Computed values

Task: estimate the GFN1-xTB (tight binding) result for SiGe in Pmma.
Answer: volume per atom 23.0 Å³ per atom